Compound & Space group & System & Method & Result \\
\hline
pyrite-type SnO2 & Pa-3 & Mo substituting for Sn, 25% Mo & hybrid DFT (HSE06) & calculated electronic gap between occupied and empty levels 1.401 eV; total spin moment ms of the cell 2 Bohr magnetons; maximum local spin moment 1.721 Bohr magnetons \\
ScVO3 & Pnma & neutral F interstitial, 40-atom cell & LC-ωPBE & calculated electronic gap between occupied and empty levels 6.315 eV; total spin moment ms of the cell 15 Bohr magnetons; maximum local spin moment 1.673 Bohr magnetons \\
In3Ga3As2Sb4 & Cm & neutral As vacancy (next to 3 Ga and 1 In), 36-atom cell & hybrid DFT (HSE06) & calculated electronic gap between occupied and empty levels 0.000 eV \\
strontium tungsten oxide & C2/c & Rh dopant on a W site, on 1 of 4 sublattice sites & hybrid DFT (HSE06) & calculated electronic gap between occupied and empty levels 1.681 eV; total spin moment ms of the cell 1 Bohr magnetons; maximum local spin moment 0.400 Bohr magnetons \\